Calculated properties

With r²SCAN, we obtain for rhombohedral Ti3NbFe8 [R3m] a plasma frequency of 3.40 eV, a rms Fermi velocity of 3.00 ×10⁵ m/s, a resistivity times mean free path of 13.8 ×10⁻¹⁶ Ω m², a lowest plasma frequency of 3.21 eV, a highest plasma frequency of 3.48 eV and a resistivity times mean free path along best axis of 13.0 ×10⁻¹⁶ Ω m².

Calculations on orthorhombic ScTa3Ru4 [Pmmm] with r²SCAN yield a plasma frequency of 4.31 eV, a rms Fermi velocity of 3.75 ×10⁵ m/s, a resistivity times mean free path of 11.6 ×10⁻¹⁶ Ω m², a lowest plasma frequency of 3.44 eV, a highest plasma frequency of 4.84 eV and a resistivity times mean free path along best axis of 9.56 ×10⁻¹⁶ Ω m².

Calculations on tetragonal Sr2CuAu3Al4 [P-4m2] with r²SCAN yield a plasma frequency of 4.85 eV, a rms Fermi velocity of 6.53 ×10⁵ m/s, a resistivity times mean free path of 14.1 ×10⁻¹⁶ Ω m², a lowest plasma frequency of 3.52 eV, a highest plasma frequency of 5.39 eV and a resistivity times mean free path along best axis of 11.2 ×10⁻¹⁶ Ω m².

Calculations on trigonal PdRhIrO6 [P-31c] with r²SCAN yield a plasma frequency of 1.35 eV, a rms Fermi velocity of 1.95 ×10⁵ m/s, a resistivity times mean free path of 57.6 ×10⁻¹⁶ Ω m², a lowest plasma frequency of 1.26 eV, a highest plasma frequency of 1.52 eV and a resistivity times mean free path along best axis of 50.3 ×10⁻¹⁶ Ω m².

With r²SCAN, we obtain for Rh3Zn2Ga [P-3m1] a plasma frequency of 6.14 eV, a rms Fermi velocity of 7.65 ×10⁵ m/s, a resistivity times mean free path of 10.4 ×10⁻¹⁶ Ω m², a lowest plasma frequency of 5.73 eV, a highest plasma frequency of 6.33 eV and a resistivity times mean free path along best axis of 9.83 ×10⁻¹⁶ Ω m².

With r²SCAN, we obtain for tetragonal Nb2Ni9Au [P4/mmm] a plasma frequency of 2.72 eV, a rms Fermi velocity of 3.63 ×10⁵ m/s, a resistivity times mean free path of 26.3 ×10⁻¹⁶ Ω m², a lowest plasma frequency of 1.66 eV, a highest plasma frequency of 3.11 eV and a resistivity times mean free path along best axis of 20.4 ×10⁻¹⁶ Ω m².

With r²SCAN, we obtain for HfPdZnAl [F-43m] a plasma frequency of 5.47 eV, a rms Fermi velocity of 7.87 ×10⁵ m/s and a resistivity times mean free path of 12.9 ×10⁻¹⁶ Ω m².

With r²SCAN, we obtain for CaLa3Au4 [I4/mmm] a plasma frequency of 4.39 eV, a rms Fermi velocity of 5.12 ×10⁵ m/s, a resistivity times mean free path of 13.8 ×10⁻¹⁶ Ω m², a lowest plasma frequency of 4.28 eV, a highest plasma frequency of 4.44 eV and a resistivity times mean free path along best axis of 13.2 ×10⁻¹⁶ Ω m².

With r²SCAN+rVV10, we obtain for orthorhombic Ba2AgHfS5 [Cmc2_1] a plasma frequency of 1.35 eV, a rms Fermi velocity of 2.38 ×10⁵ m/s, a resistivity times mean free path of 69.0 ×10⁻¹⁶ Ω m², a lowest plasma frequency of 0.36 eV, a highest plasma frequency of 2.04 eV and a resistivity times mean free path along best axis of 32.7 ×10⁻¹⁶ Ω m².

Calculations on tetragonal TiTaCo2Ir2Zn2 [P-4m2] with r²SCAN yield a plasma frequency of 3.61 eV, a rms Fermi velocity of 4.98 ×10⁵ m/s, a resistivity times mean free path of 19.6 ×10⁻¹⁶ Ω m², a lowest plasma frequency of 3.58 eV, a highest plasma frequency of 3.65 eV and a resistivity times mean free path along best axis of 19.6 ×10⁻¹⁶ Ω m².

With r²SCAN, we obtain for orthorhombic BaAg6Sn6 [Immm] a plasma frequency of 4.65 eV, a rms Fermi velocity of 7.42 ×10⁵ m/s, a resistivity times mean free path of 18.2 ×10⁻¹⁶ Ω m², a lowest plasma frequency of 4.45 eV, a highest plasma frequency of 4.76 eV and a resistivity times mean free path along best axis of 16.9 ×10⁻¹⁶ Ω m².

With r²SCAN, we obtain for tetragonal NbPt2Cu [I4/mmm] a plasma frequency of 3.12 eV, a rms Fermi velocity of 3.71 ×10⁵ m/s, a resistivity times mean free path of 21.1 ×10⁻¹⁶ Ω m², a lowest plasma frequency of 3.01 eV, a highest plasma frequency of 3.34 eV and a resistivity times mean free path along best axis of 17.4 ×10⁻¹⁶ Ω m².